Calculated properties

Q: What does r2SCAN+SOC give for Cd4BeSe5 (space group I-4)?
A: The depth of the split-off band below the valence-band maximum is 0.37 eV, the valence-band spin-splitting energy is 0.00 meV and the spin-splitting energy ΔE (CB) is 0.00 meV.

Task: estimate the HSE06 result for C16H15N3O5 (space group P-1).
Answer: calculated bandgap 2.61 eV